First-principles data

| Formula | Space group | System | Functional | Remark | Result |
|---|---|---|---|---|---|
| Ag4Al | R-3m | In substituting for Ag (next to 9 Ag and 3 Al), 25% In | WC | - | density of states N(E) averaged over approximately EF ± 0.4 eV 0.300 states/eV per atom |
| SnSiGe2 | R3m | Al substituting for Si, 1 in 7 | optB86b-vdW | - | density of states N(E) averaged over approximately EF ± 0.4 eV 0.128 states/eV per atom |
| TaTiNb2O8 | Pmmm | - | LAK | - | density of states N(E) averaged over approximately EF ± 0.4 eV 0.416 states/eV per atom; spin polarization near EF 45.22 %; largest atomic spin magnetic moment 0.659 μ_B |
| CsScCl3 | Pm-3m | - | SCAN | - | density of states N(E) averaged over approximately EF ± 0.4 eV 0.531 states/eV per atom |
| HfWN2 | P-6m2 | - | optB86b-vdW | - | density of states N(E) averaged over approximately EF ± 0.4 eV 0.188 states/eV per atom |
| ordered Sn0.25Ge0.75 | P3m1 | - | PBEsol | - | density of states N(E) averaged over approximately EF ± 0.4 eV 0.119 states/eV per atom |
| V2MnFe | P4/mmm | neutral Fe-on-V antisite, 32-atom cell | PBEsol | - | density of states N(E) averaged over approximately EF ± 0.4 eV 0.854 states/eV per atom; spin polarization near EF 20.45 %; net spin magnetic moment per cell 6.935 μ_B; largest atomic spin magnetic moment 2.508 μ_B |
| ZrNbC2 | R-3m | - | PBEsol | - | density of states N(E) averaged over approximately EF ± 0.4 eV 0.306 states/eV per atom |
| ordered GaSb0.75P0.25 | P-43m | Se substituting for Sb, with 16.7% selenium | r²SCAN | - | density of states N(E) averaged over approximately EF ± 0.4 eV 0.163 states/eV per atom |
| h-GaTe | - | Ge substituting for Ga, 1 out of 16 | LDA | - | density of states N(E) averaged over approximately EF ± 0.4 eV 0.098 states/eV per atom |
| V2CoNiSi2 | R3m | neutral vanadium on the Si site (next to 1 Co and 3 Ni), 24-atom simulation cell | LAK | - | density of states N(E) averaged over approximately EF ± 0.4 eV 0.315 states/eV per atom; spin polarization near EF 47.59 %; net spin magnetic moment per cell 4.979 μ_B; largest atomic spin magnetic moment 1.902 μ_B |
| Ti2NbMoN4 | P-3m1 | - | rev-vdW-DF2 | - | density of states N(E) averaged over approximately EF ± 0.4 eV 0.592 states/eV per atom |
| MoPt2Si3 | Pmc21 | Zn substituting for Pt (5-fold site), 1 in 8 | PBEsol | - | density of states N(E) averaged over approximately EF ± 0.4 eV 0.265 states/eV per atom |
| RbWN2F | P4/mmm | - | PBEsol | - | density of states N(E) averaged over approximately EF ± 0.4 eV 0.330 states/eV per atom; arithmetic mean of the Voigt and Reuss shear moduli 107.2 GPa; aggregate Young's modulus Y (VRH) 264.4 GPa; stiffness matrix element C11 495.0 GPa; stiffness matrix element C12 85.27 GPa; stiffness matrix element C13 57.26 GPa |
| NbMo3Se8 | Pmm2 | neutral Se vacancy (site 3 of 4), 24-atom cell | PBE+D3(BJ) | - | density of states N(E) averaged over approximately EF ± 0.4 eV 0.383 states/eV per atom |
| La4Sb3 | I-43d | - | r²SCAN | doubtful | density of states N(E) averaged over approximately EF ± 0.4 eV 0.914 states/eV per atom |
| ordered Sn0.25Ge1.75C | P3m1 | P substituting for C (site 3 of 4), with 25% phosphorus | r²SCAN | - | density of states N(E) averaged over approximately EF ± 0.4 eV 0.252 states/eV per atom |
| alpha-Ta2C | P-3m1 | - | LDA | - | density of states N(E) averaged over approximately EF ± 0.4 eV 0.281 states/eV per atom |
| NbWSe3Te | P3m1 | Bi substituting for Nb, 1 out of 4 | RPBE | - | density of states N(E) averaged over approximately EF ± 0.4 eV 0.409 states/eV per atom |
| IrO2 | P4_2/mnm | H substituting for O, 1 out of 16 | PBE | - | density of states N(E) averaged over approximately EF ± 0.4 eV 0.484 states/eV per atom |
| Cu3Au-type PdAu3 | - | - | r²SCAN | - | density of states N(E) averaged over approximately EF ± 0.4 eV 0.333 states/eV per atom; enthalpy of mixing ΔH_mix with respect to pure Fm-3m palladium and Fm-3m gold -91.00 meV atom⁻¹ |
| Hf2ZrMoPb2 | C2/m | neutral Zr-site vacancy, 36-atom simulation cell | PW91 | - | density of states N(E) averaged over approximately EF ± 0.4 eV 0.627 states/eV per atom |
| Hf2ZrCN2 | I4mm | Ti substituting for Hf (next to 1 C and 5 N), with 25% titanium | r²SCAN | - | density of states N(E) averaged over approximately EF ± 0.4 eV 0.276 states/eV per atom |
| Ti4Si3Ge | Fmmm | - | AM05 | - | density of states N(E) averaged over approximately EF ± 0.4 eV 0.651 states/eV per atom |